DFT results

Within transition-state theory on ωB97M-V//r²SCAN+rVV10, the reaction O-H* + Hf(MeCp)2Me(OMe) → O-Hf(MeCp)2(OMe)* + CH4 (Hf(MeCp)2Me(OMe) = methoxo(methyl)bis(methylcyclopentadienyl)hafnium) on amorphous TiO$_{2}$ with 4.1×10¹⁴ OH/cm² (1.46 nm² cell, gas at 10 Pa) (remark: r2SCAN+rVV10 missed its lab check on sticking probabilities; one patch of a glass that a learned potential made) is found to have a log10(k/s⁻¹) from the adsorbed state at 250 °C of 8.3.